RPBE + harmonic transition-state theory on rescaled r2SCAN geometries and vibrations gives sulfur hopping between interstitial positions in AlRu (space group Pm-3m, #221) (in 1 bar H2S + 1 bar H2, dilute limit assumed, compound phases excluded) (remark: not checked against measurements) a log10 P (permeability in atoms/m/s, T = 100 °C) of -36.9, a log10 P (permeability in atoms/m/s, T = 400 °C) of -11.4 and a log10 P (permeability in atoms/m/s, T = 800 °C) of 0.5. r2SCAN+rVV10 predicts that wurtzite GaN with 12.5% Li and 25% Zr on the cation sublattice (zero stress, single Ga30Zr12Li6N48 SQS, monodomain state) (remark: this method missed its lab check) has a d33 of 27.5 pm/V, a d31 of -9.2 pm/V, a d15 of -3.0 pm/V and a d33,f with in-plane substrate clamping, along c of 16.13 pm/V. r2SCAN on HSE06 geometries predicts that a substitutional zinc impurity at the silicon site (ZnSi) in N2OSi2 (space group Cmc2_1, #36) (charge 0, spin 1, about C1 symmetry, nucleus: O with 2 Si at 1.61 to 1.64 Å, 2.66 Å from the atom with the most spin) has a ¹⁷O NQCC of -4.89 MHz and a local spin population from Voronoi analysis of 0.020 electrons. ωB97X-D3(BJ) gives gaseous ZnMe(hmds)⁻ (doublet, anion of: (bis(trimethylsilyl)amido)(methyl)zinc) (remark: the ion is at best metastable) an E_ZPE of 7.157 eV. a collision-limit estimate on ωB97M(2)//PBE0-D3(BJ) gives the gas-phase reaction Cr(CO)5(SMe2) → Cr(CO)5 + Me2S (remark: not checked against measurements) a log10(k∞,max/s⁻¹) at 200 °C of 1.1, a log10(k∞,max/s⁻¹) at 300 °C of 4.2 and a log10(k∞,max/s⁻¹) at 400 °C of 6.4. DFT-PBEsol predicts that interstitial N at the Al3Sc(111)/Ru(0001) coincidence interface (areal solute density 1/0.87 nm⁻², commensurate 3:13 surface cells, θ = 16.1°, ε(Ru) = 2.7%, 2.7%) (remark: not checked against measurements; an idealized interface, with no sites tried inside the Ru) has a ground-state-site segregation energy from an interstitial site in bulk Al3Sc (negative if energetically favourable) of -0.62 eV. ωB97M-V/SMD//B3LYP-D4 gives the first intermediate in the aqueous cleavage of the Si-N bond of Si(NH2)2(OH)-NH2 (a cluster model of silicon nitride) by F⁻ (3 further explicit waters, etchant at 1 mol/L, associative path; at this point: adduct) a WBI(Si–N_leaving) of 0.69, a partial charge on the central Si from IAO population analysis of 1.78 e, a leaving-nitrogen IAO charge of -1.00 e and a Wiberg index of the Si–F bond just formed of 0.39. DFT-r2SCAN predicts that a free-standing 1.76 nm thick (111) film of Rh (space group Fm-3m, #225) (8 atomic layers thick, top surface covered by an ordered fluorine overlayer at 8 atoms nm⁻², T = 300 K, current ∥ [1-21]) (remark: not checked against measurements) has a ballistic conductance per unit width for a Fermi level shift of -0.2 eV of 37.9 G₀/nm, a ballistic conductance per unit width for a Fermi level shift of -0.1 eV of 37.0 G₀/nm, a ballistic conductance per unit width for a Fermi level shift of +0.1 eV of 34.4 G₀/nm and a ballistic conductance per unit width for a Fermi level shift of +0.2 eV of 35.3 G₀/nm. PBEsol on HSE06 geometries gives a Si dangling bond (backed by two C and one N) (charge -1; 0.4 Å into the 4H-SiC from the interface; nearest its centre are Si at 0.0 Å, N at 1.9 Å and C at 2.1 Å) in a stack of nitrided SiO2 on 4H-SiC(11-20) (remark: atoms' shifts narrowly missed their lab check; one small model of the interface) a defect-induced initial-state Si 2p core-level shift for one atom 0.0 Å from the defect center of -1.59 eV, a defect-induced initial-state N 1s core-level shift for one atom 1.9 Å from the defect center of -0.97 eV, an average initial-state C 1s BE shift due to the defect for 2 atoms 2.1 Å from its center of -0.83 eV, a defect-induced initial-state Si 2p core-level shift for one atom 3.0 Å from the defect center of -0.63 eV, a defect-induced initial-state Si 2p core-level shift for one atom 3.1 Å from the defect center of -0.56 eV and a defect-induced initial-state Si 2p binding-energy shift averaged over 2 atoms 3.2 Å from the defect center (lower-valued of 2 site types at that distance) of -0.64 eV. r2SCAN+rVV10 gives 2H-WS2 (space group P63/mmc) doped with 2.3×10²¹ cm⁻³ arsenic occupying 6.25% of the sulfur sites (bulk layered material, neutral dopants in a periodic supercell, r2SCAN+rVV10 lattice constants of the pristine host) (remark: not checked against measurements) a mean stress-free linear lattice strain of -0.005 %, a relative change in lattice parameter c on relaxing the cell of -0.972 %, a relative linear expansion perpendicular to c expected on cell optimization of 0.479 %, a dopant lattice expansion coefficient β = (Δa/a)/N of -0.02 Å^3 and a calculated lattice-strain contribution to the doping-induced band gap change of -0.057 eV. DFT-PBEsol predicts that Y,Si-codoped polar orthorhombic (Pca2_1) ZrO2 with Y on 6.25% and Si on 3.12% of the cation sites and compensating vacancies on 1.56% of the O sites (zero stress, one Zr29Y2SiO63 SQS supercell, coherent switching, oxygen moving across the cation planes, Pbcm pathway) (remark: the same calculation in r2SCAN+rVV10 missed its lab check; real films switch at far lower fields) has an intrinsic Ec from the steepest slope of the path (forward) of 17.8 MV/cm and a backward intrinsic coercive field (maximum-slope estimate from the switching path) of 18.7 MV/cm. PBEsol + Landauer transport predicts that the W-rich antiphase boundary on (0 0 1) with displacement vector 1/3[0 0 -1] in C11b WSi2 (remark: the same calculation in r2SCAN missed its lab check on pure metals' clean boundaries; sensitive to the cell, as the crystal has few channels) has an area-normalized resistance of 14.5 fΩ m², an electron reflection coefficient R (mean) of 68.6 % and an area-normalised Landauer conductance, G/A of 0.04732 ×10¹⁵ S/m². PBEsol on rescaled r2SCAN geometries predicts that a nitrogen interstitial (N_i) in Zr (space group P6_3/mmc, #194) (N absorbed from N2 gas into its preferred site, coordinated to 6 Zr) (remark: the same calculation in r2SCAN missed its lab check on heats of solution) has an energy of solution ΔE_sol (ZPE not included) of -4.05 eV and an energy of dissolution (r2SCAN ZPVE included) of -4.03 eV. r2SCAN+rVV10 gives HCl adsorbed on W(110), with half a layer of O in threefold hollows (2×1) (coverage 0.88 per nm², intact) (remark: not checked against measurements; at best metastable, as a reacted form is lower in r2SCAN+rVV10) an Ead (negative values indicate attraction to the surface) of -0.35 eV. DFT-r2SCAN predicts that an O atom (of a hydroxyl; neighbours Zn at 1.95 Å (which has 4 O), Zn at 2.11 Å (5 O), In at 2.35 Å (5 O); H at 0.972 Å; 0.97 Å from the defect) at interstitial H (charge -1; as a hydroxyl; nearest metals Zn at 2.4 Å, Zn at 2.5 Å, In at 2.7 Å, In at 2.8 Å and Ga at 3.2 Å) in InGaZnO4 (amorphous, quench rate = 270 K/ps) (remark: such values missed their lab check; a learned potential made the glass; metals trap two of the electrons, and in HSE06 such forms are almost never as stable as charge +1) has a C_Q(¹⁷O) of -5.83 MHz and an asymmetry parameter η of the electric field gradient tensor of 0.30. r2SCAN+rVV10 gives the reaction Si-C + H2O → Si-OH + H-C of one molecule with one Si-C bond in a-SiCN:H with 39 at.% H (modeled as Si36N22C28H54) (single site chosen for a low-energy transition state: bond length 1.92 Å, Si under attack with 2 N and 2 C neighbors, departing C with 1 H and 3 Si neighbors and angles to the bond of 93°, 102° and 146°) (remark: this method missed its lab check on reaction energies; the glass is a bond-switching model) a ΔEr with respect to the isolated gas molecule and the empty glass host (exothermic if < 0) of -1.08 eV.